DFT results

Cu5ScY4 [#123]
functional: DFT-r2SCAN
atomic volume: 20.0 Å3/atom

RbNbCl6 [C2/c]
functional: r2SCAN+rVV10
atomic volume: 26.6 Å3/atom